Within DFT (PBEsol), a (010) film of Ce2Ru2Al intermetallic (ca. 10 Å thick, outermost cerium exchanged for lutetium) (remark: doubtful: the cells may differ in a second way, such as a distortion that only some of them made, so their differences needn't come from the stated change) is found to have a density of states within about 0.2 eV of the Fermi level of 1.005 states/eV per atom.

Within HSE03, the (0 0 1) surface plane of NbV2Ga2 intermetallic in C2/m, monoclinic (9.7-Å-thick slab) is found to have a density of states within about 0.2 eV of the Fermi level of 0.366 states/eV per atom, a spin polarisation near the Fermi level of 6.68 % and a largest spin moment on one atom of 2.424 μB.

The (1 0 0) surface plane of AgAl intermetallic in P4/mmm, tetragonal (12.8-Å-thick slab) was studied in HISS, where its density of states within about 0.2 eV of the Fermi level equals 0.296 states/eV per atom.

Within r2SCAN meta-GGA, HfTi2V2N5 (hafnium titanium vanadium nitride) in I4/mmm, tetragonal is found to have a density of states within about 0.2 eV of the Fermi level of 0.546 states/eV per atom.

ordered CaCu2Si0.5Ge0.5(10-10) surface in P-3m1, trigonal (7.1-Å-thick slab) was studied in DFT (PBEsol), where its density of states within about 0.2 eV of the Fermi level equals 0.348 states/eV per atom.

The (1 1 0) surface plane of AgIn2Sn2 intermetallic in I4mm, tetragonal (11.5-Å-thick slab) was studied in DFT (PBEsol), where its density of states within about 0.2 eV of the Fermi level equals 0.449 states/eV per atom.

Within vdW-DF2, Au4Cu4Sn intermetallic in I4/m, tetragonal is found to have a density of states within about 0.2 eV of the Fermi level of 0.296 states/eV per atom.

Within r2SCAN meta-GGA, In3Ga2Sn2 intermetallic in C2/m, monoclinic (remark: doubtful) is found to have a density of states within about 0.2 eV of the Fermi level of 0.408 states/eV per atom.

Within DFT-LDA, the (0 0 1) surface plane of SrPtIn intermetallic in P2_13, cubic (3.5-Å-thick slab) is found to have a density of states within about 0.2 eV of the Fermi level of 0.899 states/eV per atom.

LaZnAs2 in P4/nmm was studied in rev-vdW-DF2 (remark: doubtful), where its density of states within about 0.2 eV of the Fermi level equals 0.318 states/eV per atom.

The (1 0 0) surface plane of Y3GaSi3 (yttrium gallium silicide) in Imm2, orthorhombic (9.7-Å-thick slab) was studied in r2SCAN meta-GGA, where its density of states within about 0.2 eV of the Fermi level equals 0.591 states/eV per atom.

The (11-20) surface plane of LaPdAuAg intermetallic in R3m, rhombohedral (6.9-Å-thick slab) was studied in r2SCAN meta-GGA, where its density of states within about 0.2 eV of the Fermi level equals 0.457 states/eV per atom.

The (11-20) surface plane of LaIrNi2 intermetallic in R3m, rhombohedral (4.2-Å-thick slab) was studied in HSE06 hybrid DFT, where its density of states within about 0.2 eV of the Fermi level equals 0.465 states/eV per atom.

CoCu2Al4 in C2/m was studied in HISS, where its density of states within about 0.2 eV of the Fermi level equals 0.286 states/eV per atom.

dicobalt nitride(1 0 0) surface in Pnnm, orthorhombic (8.4-Å-thick slab) was studied in r2SCAN meta-GGA (remark: doubtful: the average over energy may be far from the value at the Fermi level itself, and can even change the other way), where its density of states within about 0.2 eV of the Fermi level equals 0.881 states/eV per atom.

Within MS-PBEl, the (0 0 1) surface plane of TaPd3 intermetallic in Pmmn, orthorhombic (4.8-Å-thick slab) (remark: doubtful) is found to have a density of states within about 0.2 eV of the Fermi level of 0.646 states/eV per atom.

Within SG4, the (0 1 0) surface plane of W4Mo4Cr intermetallic in Fmmm, orthorhombic (4.7-Å-thick slab) is found to have a density of states within about 0.2 eV of the Fermi level of 0.955 states/eV per atom.

The (0 1 0) surface plane of In2Te (indium telluride) in Cmcm, orthorhombic (6.5-Å-thick slab) was studied in r2SCAN+SOC, where its density of states within about 0.2 eV of the Fermi level equals 0.343 states/eV per atom.

Within HSE06 hybrid DFT, the (1 1 0) surface plane of ScNi2Al intermetallic in Fm-3m, cubic (4.2-Å-thick slab) (remark: doubtful) is found to have a density of states within about 0.2 eV of the Fermi level of 0.461 states/eV per atom.

Within r2SCAN meta-GGA, the (311) surface of Pt in Fm-3m (3.5 Å film) is found to have a density of states within about 0.2 eV of the Fermi level of 1.772 states/eV per atom.

The (1 1 0) surface plane of Ta2NbRu2Cu intermetallic in P4mm, tetragonal (8.5-Å-thick slab) was studied in DFT-LDA, where its density of states within about 0.2 eV of the Fermi level equals 0.685 states/eV per atom.

The (110) surface of RhPtCu4 in P4/mmm (3.8 Å film) was studied in DFT (PBEsol), where its density of states within about 0.2 eV of the Fermi level equals 1.239 states/eV per atom.

Within HSE06 hybrid DFT, the (10-10) surface plane of ZrAgAl intermetallic in P-62m, hexagonal (11.7-Å-thick slab) is found to have a density of states within about 0.2 eV of the Fermi level of 0.625 states/eV per atom.

MnSeTe in P3m1, trigonal was studied in r2SCAN+rVV10, where its density of states within about 0.2 eV of the Fermi level equals 0.366 states/eV per atom, its mean Fermi velocity equals 5.181 10⁵ m/s, its spin polarisation near the Fermi level equals 63.70 % and its largest spin moment on one atom equals 3.587 μB.